Calculated properties

At the HSE06+BSE level, monoclinic mercury(II) molybdate (C2/c) (+1.6% uniaxial strain along [100]) shows a binding energy of the lowest Q = 0 exciton of 0.572 eV and a refractive index at 589 nm including excitonic effects of 2.412.

At the r2SCAN meta-GGA level, CoNiCd2 (P4/mmm) shows an electronic density of states near the Fermi level (within about 0.2 eV) of 0.437 states/eV per atom, an average electron speed at the Fermi level of 5.181 10⁵ m/s, a degree of spin polarisation around EF of -7.21 % and a maximum local spin moment of 1.806 μB.

According to r2SCAN meta-GGA, hexagonal ZnIrLa (P-6m2) has an electronic density of states near the Fermi level (within about 0.2 eV) of 0.475 states/eV per atom, a polarization-averaged intraband plasma energy of 3.382 eV, a ħω_p,ab of 3.660 eV, a Drude ħω_p (c-axis component) of 2.743 eV, a ρ0λ averaged over transport directions of 22.20 10⁻¹⁶ Ω m² and an ab-plane ρ × λ of 19.35 10⁻¹⁶ Ω m².

As measured, NiAl (B2, Pm-3m) has a density of 5.9 g/cm³ (approximate). At the r2SCAN meta-GGA level, NiAl (Pmmn) shows a crystal density of 5.995 g cm⁻³, an average distance from each atom to its closest neighbor of 2.459 Å, a unit-cell parameter a of 2.854 Å, a b-axis lattice constant of 12.33 Å, a length of lattice vector c of 4.045 Å and a shortest distance between nickel and a neighbouring atom of 2.447 Å.